compound, symmetry, functional, density of electronic states g(E) within roughly 0.4 eV on either side of the Fermi level [states/eV per atom], Hill shear modulus [GPa], Hill Young's modulus EH [GPa], ω_max(Γ) of the simulation cell [cm^-1], TaNi–NbNi mixing energy (P4/nmm endmembers as reference) [meV per atom], Poisson's ratio (Voigt–Reuss–Hill average)
Ta3NbNi4, "I4mm, tetragonal", PBEsol, 0.588, 82.97, 221.7, 234.4, 0.088, 0.336